Simulation summary

Crystal; Symmetry; Functional; Remark; net magnetic moment μ [Bohr magnetons per atom]
Ga2Nb5N4; P-6m2; DFT-r2SCAN; -; 0.0
Ni4CuGa3; #229; DFT-r2SCAN; -; 0.0
SrNiCu; #164; DFT-PBEsol; -; 0.0
Y3Bi5O12; #199; r²SCAN+U; -; 0.0
Ta3GaGe5; #5; DFT-r2SCAN; -; 0.0
MnAlSi; I4mm; DFT-r2SCAN; -; 0.0
Nb2TeSe3I4; #2; r²SCAN+rVV10; -; 0.0
FePO4; #2; r²SCAN+U+rVV10; -; 0.0
CoNiRhZn; F-43m; DFT-r2SCAN; -; 0.7
Zr2CBi2; #164; DFT-r2SCAN; -; 0.0
K3NaZr2Te6; C2/m; r²SCAN+rVV10; -; 0.0
CuAlTe2; #26; DFT-r2SCAN; -; 0.0
GaSiS; #166; optB86b-vdW; -; 0.0
V6WSe11S3; #146; r²SCAN+D4; the magnetic order is undecided; 0.0
Ba5Ta4O15; #186; DFT-HSE06; -; 0.0
Ti2Si2AsTe; #99; DFT-r2SCAN; -; 0.0
Ti3CdTlB4; R3m; DFT-r2SCAN; -; 0.0
MgPd; #62; DFT (LDA); -; 0.0
Ba4CaPt2In; #140; DFT-r2SCAN; -; 0.0
wolframite-type NiMoO4; -; r²SCAN+rVV10; -; 0.0
Li4MgZr3N6; #143; DFT-r2SCAN; -; 0.0
Zr6ON5; #12; DFT-r2SCAN; -; 0.0
zinc-blende SnGe; -; r²SCAN+rVV10; -; 0.0
Pt2ZnAl2Si; #122; DFT-r2SCAN; -; 0.0
CdAl12Sn5O24; P1; r²SCANh; -; 0.0
CsHf4N5; P63/mmc; r²SCAN+rVV10; -; 0.0
Sr7PtSn8O24; P4mm; DFT-r2SCAN; -; 0.0
Ta2Fe3Co4Pd9; P4/mmm; DFT-r2SCAN; the magnetic order is undecided; 0.7
BaAg2SnS4; #23; DFT-r2SCAN; -; 0.0
Nb5Sb9Se20; #1; r²SCAN+D4; the magnetic order is undecided; 0.1
Cs2CuNbOTe3; P21/c; DFT-r2SCAN; -; 0.0
Mg3Pd2; #127; DFT-r2SCAN; -; 0.0